First-principles data

BSE on r²SCAN run on (HF)4(ClF) (space group I4) finished: depth of the Cl K edge's first peak under the conduction band by the Bethe-Salpeter equation = 8.8 eV